H/AlN(10-10) with 8.6 H atoms nm⁻² adsorbed on the originally clean surface, cell area 0.93 nm² | r2SCAN+rVV10 | mean net atomic charge (Bader) before modification, surface N that gains 1 added H neighbors -2.42 e | q_N from Bader analysis, averaged over surface N with 1 bonded added H, after modification -2.07 e | mean d(N–Al) of intact back bonds, pre-modification, surface N receiving 1 added H 1.804 Å | ⟨d(N–Al)⟩ of the intact back bonds after modification for surface N bonded to 1 of the added H atoms 1.892 Å